Simulation summary

* Cs2LiAlH6 in Fm-3m, no. 225: SevenNet-0+D3(BJ) (machine-learned potential) shear modulus (Hill average) 7.27 GPa, Young's modulus (Hill average) 20.02 GPa, elastic constant C11 28.39 GPa, elastic constant C12 26.11 GPa, elastic constant C44 19.13 GPa, Poisson's ratio (Hill average) 0.376
* Zr2Co in I4/mcm, no. 140, titanium-on-zirconium substitution (Ti_Zr), 1/16 substitution: HSE06 hybrid DFT density of states within about 0.4 eV of the Fermi level 0.727 states/eV per atom
* V2GeO6 in C2/m, no. 12, (100) slab, 13.8 Å thick film: HSE06 hybrid DFT (remark: doubtful: it includes the strain energy of another functional's geometry) surface energy 0.54 J/m²
* MgAu5As in P4/mmm: r2SCAN meta-GGA density of states within about 0.4 eV of the Fermi level 0.352 states/eV per atom
* TaVO5 in Pnma, no. 62, zinc-on-vanadium substitution (Zn_V), 1/4 substitution: r²SCAN+rVV10 (remark: doubtful: the moment doesn't fit the electron count, so bands are partly filled on this k-mesh) calculated widest gap near the Fermi level 1.843 eV, calculated gap between filled and empty levels 0.000 eV
* Co2FeAl in Fm-3m, Ag substituting for Fe, 1 in 8: HSE06 hybrid DFT substitution energy 2.53 eV
* BaSr2S3 in P-3m1, neutral Sr vacancy, 24-atom cell, from the pure elements: GGA-PBEsol formation energy 7.63 eV
* SnSi4Ge5 in Imm2, no. 44, neutral tin-on-germanium antisite (Sn_Ge) (site 5 of 5), 30-atom supercell: r2SCAN meta-GGA mean outward shift of the defect site's first shell of neighbours 0.132 Å, largest shift of a host atom 0.147 Å
* SrCoSi in P4/nmm, neutral Co vacancy, 24-atom cell: r2SCAN meta-GGA mean outward shift of the defect site's first shell of neighbours -0.258 Å, largest shift of a host atom 0.304 Å
* Ta2W3Si10 in C2/m, no. 12, (100) slab, 12.5 Å thick film: PET-OMat-S (machine-learned potential) surface energy 2.14 J/m²
* SrPuO4 in R-3m, no. 166: GGA-PBEsol lattice constant a 3.890 Å, lattice constant c 18.19 Å
* cubic Laves phase TiCo2, hafnium-on-cobalt substitution (Hf_Co), 1/16 substitution: r2SCAN meta-GGA density of states within about 0.4 eV of the Fermi level 1.323 states/eV per atom
* MgTiSiO5 in P1, no. 1, copper-on-magnesium substitution (Cu_Mg) (site 2 of 2), 1/4 substitution: vdW-DF-C09 net spin moment of the cell 1 μB, largest spin moment on one atom 0.573 μB
* Ge2Si3 in Cm, no. 8, neutral vacancy on the germanium sublattice (V_Ge) (site 4 of 4), Ge-rich environment, 30 atoms per supercell: r2SCAN meta-GGA formation energy 3.29 eV
* Ba2PtPd, (100) slab, ca. 11 Å thick, in the ordered crystal's own setting, outermost Pd sites occupied by Au: GGA-PBEsol work function 2.64 eV
* K2SCl6 in C2/m, no. 12, (110) slab, 11.1 Å thick film: DFT-LDA (remark: doubtful: it includes the strain energy of another functional's geometry) surface energy 0.13 J/m²